transition-state theory on HSE06-D3(BJ)//r2SCAN+rVV10 run on amorphous SiO2 with 4.1 OH per nm², MoCl5 adsorbed on a full inhibitor layer of butylphosphonic acid (bound by BuPO3H2 + OH* → PC4H10O3* + H2O; 3.4 per nm²), less one molecule per cell,, 1.45 nm² cell, gas at 10 Pa (remark: not checked against measurements; one patch of a glass that a learned potential made; the slab has a lower form; with estimated vibrations) finished: log10 θeq of the intact molecule at 400 °C, neglecting reactions = -0.4
BEEF-vdW + harmonic transition-state theory on rescaled rev-vdW-DF2 geometries and vibrations run on inward transport of oxygen atoms at the (110)-oriented niobium surface, 1.6 O atoms/nm², from its most stable site up to 2.15 Å deep to that 2.15 to 4.3 Å deep finished: log₁₀ rate constant (s⁻¹) at 200 °C = 4.0, log₁₀ rate constant (s⁻¹) at 300 °C = 5.5, log₁₀ rate constant (s⁻¹) at 400 °C = 6.6
r2SCAN+rVV10 on rescaled rev-vdW-DF2 geometries run on subsurface nitrogen occupying an interstitial position in Ir(100), 1.7 N atoms/nm², most stable site up to 2.15 Å deep (remark: the same calculation in rev-vdW-DF2 missed its lab check on pure metals; the real surface reconstructs, unlike this one) finished: N absorption energy E_abs referenced to gas-phase NH3 − 3/2 H2 (negative values are exothermic) = 3.05 eV, ΔE vs. N(ads) = 2.32 eV
PBE0-D3(BJ) on r2SCAN+rVV10 geometries run on a-SiC:H (42 at.% H, Si40C44H60), reaction Si-CH3 + NH3 → Si-NH2 + CH4 of one molecule with one Si-CH3 bond, at one 1.85 Å bond picked for a low transition state, with the attacked Si bonded to 4 C, and the leaving C to 3 H and 1 Si at angles of 105°, 111° and 116° to the bond (remark: the same calculation in r2SCAN+rVV10 missed its lab check on reaction energies; the glass is a bond-switching model) finished: energy of reaction (referenced to the free gas and pristine glass, with the byproduct desorbed to the gas phase, negative when favorable) = -0.73 eV
ωB97M-V//ωB97X-D3(BJ) run on gaseous ZnMe(CF3), name: methyl(trifluoromethyl)zinc finished: vertical IE = 10.49 eV
r2SCAN+rVV10 run on ZrO2 in the amorphous state, reaction Zr-O + H2O → Zr-OH + H-O of one molecule with one Zr-O bond, at one 1.96 Å bond picked for a low product, with the attacked Zr bonded to 6 O, and the leaving O to 2 Zr at an angle of 146° to the bond, in the product (remark: a learned potential made the glass; other bonds change too; the attacked bond doesn't fully break) finished: Bader atomic charge Q of the attacked zirconium centre = 2.66 e, Bader charge q(O) of the leaving atom = -1.37 e, Bader charge on the O atom of the molecule = -1.35 e, Bader effective charge of the H atom that undergoes transfer = 0.64 e
optB88-vdW//rev-vdW-DF2 run on cleavage of hydrogen from surface-bound CNH2, with CNH and H both staying adsorbed, on NbSi2(10-12) terminated by silicon (remark: not checked against measurements; the surface itself rearranges) finished: reaction energy with each species adsorbed separately = -0.46 eV
HSE06 on r2SCAN+rVV10 geometries run on freestanding (110)-oriented tetragonal HfO2 (P42/nmc) thin film with a thickness of 6 cation layers, indexed on a 3.6 × 3.6 × 5.2 Å cell, at +3% biaxial strain, bare, held to its symmetry (remark: not checked against measurements; keeps its phase only while its symmetry is held) finished: surface energy γ (mean of both faces, relative to the equally strained crystal) = 2.07 J m⁻², energy above the unstrained bulk P21/c phase = 818.5 meV per cation, abs(E_vac(top face) − E_vac(bottom face)) = 0.00 eV
HSE06 run on beta-silicon nitride, defect pair of an oxygen interstitial defect and a hydrogen interstitial defect (O_i–H_i), net spin 1 μB at charge 0 and 0 μB at charge -1, in a metastable form at charge 0 (remark: one charge is never the lowest (negative U); from an extrapolated curve; such values missed their lab check) finished: relaxation energy in charge state 0, from the equilibrium geometry of charge state -1 = 1.29 eV, electron–phonon coupling strength (Huang–Rhys factor) in charge state 0, from the geometry of charge state -1 = 28
B2GP-PLYP-D3(BJ)//ωB97X-D3(BJ) run on WH + O⁻ channel of DEA to gaseous W(O)H (remark: not checked against measurements) finished: thermochemical onset at 0 K = 6.00 eV
r2SCAN+rVV10//rev-vdW-DF2 run on MoOI/Mo(110) adsorption system (remark: the same calculation in rev-vdW-DF2 missed its lab check) finished: adsorbate binding energy (negative = attractive) = -6.62 eV, E_f (vs. Mo(s), HI(g), H2O(g), H2(g)) = -3.39 eV
HISS run on diamond cubic silicon, defect pair of an oxygen interstitial defect and selenium on a lattice site (O_i–Se_Si), net spin 0 μB at charge +2 and 1 μB at charge +1 (remark: from an extrapolated curve; such barriers missed their lab check, and real ones can be far lower) finished: hole capture barrier Eb (classical, CCD, initial charge state q = +1) = 1.49 eV